Computed values

formula	space group	case	method	result
NbTaO5(010)	P2_1/m	3.9 Å slab	DFT (LDA)	calculated VBM–CBM gap 2.57 eV
Ge2SbAuTe5	P3m1	-	DFT-PBEsol	compression modulus 61 GPa
CsCl-type PdLi	-	-	revPBE	enthalpy of formation -0.41 eV atom⁻¹
BaMn2P2	I4/mmm	(101) surface, 3.6 Å film	vdW-DF-C09	net spin moment 1.18 Bohr magnetons per atom